Computed values

Hf2Nb2WC5 (space group R3m), +1.6% equibiaxial strain in (0001) | HSE12s | density of states within about 0.2 eV of the Fermi level: 0.206 states/eV per atom | energy relative to the unstrained cell: 11.78 meV/atom | mean in-plane stress, positive in tension: 10.20 GPa